Simulation summary

* NbS2Cl2, two-dimensional crystal: r2SCAN average distance from each atom to its closest neighbor 2.327 Å, vertical height h between the lowest and highest atoms 4.057 Å, unit-cell edge length a 6.306 Å, unit-cell edge length b 11.12 Å, mean bond length between the Cl site and its 2 nearest neighbours 2.597 Å
* orthorhombic ordered Cd0.5Mg1.5SnO4 in Imm2, +0.75% shear strain between [010] and [100]: PBEsol average distance from each atom to its closest neighbor 2.057 Å, shortest bond length from O to its first coordination sphere 2.032 Å, distance from O to its farthest first-shell neighbor 2.178 Å